Simulation summary

[SevenNet-l3i5 (machine-learned potential)] PrTiGe (P4/nmm), +1.6% biaxial strain in the (100) plane: energy relative to the unstrained cell = 3.355 meV/atom, mean in-plane stress, positive in tension = 1.448 GPa
[PET-MAD-S 1.6 (machine-learned potential)] Pb3Ge2Sn (I-4m2), -0.75% biaxial strain in the (001) plane: energy relative to the unstrained cell = 0.682 meV/atom, mean in-plane stress, positive in tension = -0.428 GPa
[DFT (PBEsol)] Rb2CaSe2O8 (R-3m), -1.5% biaxial strain in the (0001) plane: energy relative to the unstrained cell = 2.412 meV/atom, mean in-plane stress, positive in tension = -1.450 GPa
[r2SCAN meta-GGA] Mg₄SrBa₃ (P4/mmm, no. 123), +3% uniaxial deformation along [001] (remark: doubtful): energy relative to the unstrained cell = 1.383 meV/atom
[CHGNet 0.3.0 (machine-learned potential)] In₅CN₄ (I4/m, no. 87), (110) in-plane biaxial strain of +0.75%: energy relative to the unstrained cell = 0.660 meV/atom, mean in-plane stress, positive in tension = 0.893 GPa
[r2SCAN+rVV10] NiOF3 (C2/m), -2.4% uniaxial strain along [010], other dimensions held (remark: doubtful): energy relative to the unstrained cell = 2.817 meV/atom
[PET-MAD-S 1.6 (machine-learned potential)] blue gold (In₂Au), -0.75% uniaxial deformation along [111]: energy relative to the unstrained cell = 0.242 meV/atom, uniaxial stress, positive in tension = -0.403 GPa
[MACE-MPA-0+D3(BJ) (machine-learned potential)] Al₄Ga₃InN₂P₆ (Cm, no. 8), +2.4% shear, axes [100] and [010]: energy relative to the unstrained cell = 1.014 meV/atom, shear stress = 0.728 GPa
[SevenNet-0 (machine-learned potential)] Cd₅ZnBa₅ (Amm2, no. 38), (001) in-plane biaxial strain of +2%: energy relative to the unstrained cell = 2.198 meV/atom, mean in-plane stress, positive in tension = 0.473 GPa
[BEEF-vdW] Al₃Fe₅ (Cmmm, no. 65), +0.75% uniaxial deformation along [001] (remark: doubtful): energy relative to the unstrained cell = 0.114 meV/atom, uniaxial stress, positive in tension = -0.709 GPa
[r2SCAN meta-GGA] MoWO6 (P4mm), -3% biaxial strain in the (001) plane, other dimensions held: energy relative to the unstrained cell = 41.50 meV/atom, mean in-plane stress, positive in tension = -16.02 GPa
[HSE06 hybrid DFT] CuY₃Se₆ (P1̄, no. 2), +3% [001] uniaxial strain, lateral dimensions fixed: energy relative to the unstrained cell = 6.173 meV/atom, uniaxial stress, positive in tension = 2.544 GPa
[EAM (force field)] Au₂Pd (C2/m, no. 12), -2.4% uniaxial deformation along [010]: energy relative to the unstrained cell = 1.586 meV/atom, uniaxial stress, positive in tension = -1.256 GPa
[DFT (PBEsol)] CuNi₅ (P6̄m2, no. 187), (0001) in-plane biaxial strain of +1.5%: energy relative to the unstrained cell = 5.962 meV/atom, mean in-plane stress, positive in tension = 5.601 GPa
[MACE-MPA-0 (machine-learned potential)] Al₅NiPtRu₃ (P4mm, no. 99), +3% shear, axes [001] and [100]: energy relative to the unstrained cell = 3.766 meV/atom, shear stress = 2.987 GPa
[PET-OMat-S (machine-learned potential)] ε-Ti2N (P42/mnm), -3% uniaxial strain along [001]: energy relative to the unstrained cell = 12.20 meV/atom, uniaxial stress, positive in tension = -10.76 GPa
[r2SCAN+D3(BJ)-ATM] HfCaNa₂Te₄ (P2/m, no. 10), (010) in-plane biaxial strain of +2%: energy relative to the unstrained cell = 4.903 meV/atom, mean in-plane stress, positive in tension = 1.272 GPa
[rigid-ion Morse (force field)] Sr₃Ge₂O₇ (I4/mmm, no. 139), -1.5% uniaxial deformation along [110]: energy relative to the unstrained cell = 2.189 meV/atom, uniaxial stress, positive in tension = -3.853 GPa
[BEEF-vdW] In5GaP4Sb2 (Pmm2), -1.6% biaxial strain in the (010) plane: energy relative to the unstrained cell = 4.761 meV/atom, mean in-plane stress, positive in tension = -1.653 GPa
[PET-OMAD-S (machine-learned potential)] Be4Zn2Se5Te (P3m1), +1% biaxial strain in the (0001) plane, other dimensions held: energy relative to the unstrained cell = 1.955 meV/atom, mean in-plane stress, positive in tension = 1.566 GPa
[PET-MAD-S 1.6 (machine-learned potential)] Bi₂O₂Se (I4/mmm, no. 139), +1.5% [100] uniaxial strain, lateral dimensions fixed: energy relative to the unstrained cell = 2.116 meV/atom, uniaxial stress, positive in tension = 2.376 GPa
[r2SCAN+D3(BJ)] PtSnTi₂S₈ (P2/m, no. 10), under biaxial strain of +1% in the (001) plane, other dimensions fixed: energy relative to the unstrained cell = 1.934 meV/atom, mean in-plane stress, positive in tension = 1.688 GPa
[EAM (force field)] Au₅Mo (P2/m, no. 10), (001) in-plane biaxial strain of -0.8%: energy relative to the unstrained cell = 0.460 meV/atom, mean in-plane stress, positive in tension = -0.550 GPa
[vdW-DF-cx] HgI (I4/mmm), -1% biaxial strain in the (001) plane (remark: doubtful: it relaxed to a cell whose proportions differ from the given one's by over 8%): energy relative to the unstrained cell = 0.897 meV/atom, mean in-plane stress, positive in tension = -0.461 GPa
[PET-OMat-S (machine-learned potential)] In₂AuCuPd₆ (P1̄, no. 2), under biaxial strain of +1.6% in the (001) plane, other dimensions fixed: energy relative to the unstrained cell = 7.758 meV/atom, mean in-plane stress, positive in tension = 4.564 GPa
[r2SCAN meta-GGA] In₄Se₃ (Pnnm, no. 58), +3.6% shear, axes [010] and [001]: energy relative to the unstrained cell = 2.711 meV/atom, shear stress = 0.838 GPa
[SevenNet-l3i5 (machine-learned potential)] Ni₄YB (P6/mmm, no. 191), (0001) in-plane biaxial strain of +0.5%: energy relative to the unstrained cell = 0.506 meV/atom, mean in-plane stress, positive in tension = 1.296 GPa
[r2SCAN meta-GGA] SnZnSe2, sheet, +3.6% biaxial strain in its plane: energy relative to the unstrained cell = 21.69 meV/atom, mean in-plane stress, positive in tension = 2.703 N/m
[PET-MAD-S 1.6 (machine-learned potential)] MoCa₂SeO₈ (I4̄, no. 82), +3.6% shear, axes [110] and [001]: energy relative to the unstrained cell = 2.000 meV/atom, shear stress = 1.384 GPa
[rev-vdW-DF2] Sb₄S₃ (R3̄m, no. 166), under biaxial strain of +2% in the (0001) plane, other dimensions fixed: energy relative to the unstrained cell = 7.697 meV/atom, mean in-plane stress, positive in tension = 2.309 GPa
[PET-OMAD-S+D3(BJ) (machine-learned potential)] InSe, free-standing 2D crystal, uniaxial strain of -0.8% parallel to the shortest primitive vector: energy relative to the unstrained cell = 0.352 meV/atom, uniaxial stress, positive in tension = -0.401 N/m
[r2SCAN meta-GGA] Ag₂GeS₃ (Cmc2₁, no. 36), -1.2% uniaxial deformation along [010]: energy relative to the unstrained cell = 0.441 meV/atom, uniaxial stress, positive in tension = -0.503 GPa